Simulation summary

Compound  Space group  Method  Formation energy from the elements [eV per atom]
Sn2ReVAs2  P21/m, No. 11  r²SCAN  -0.07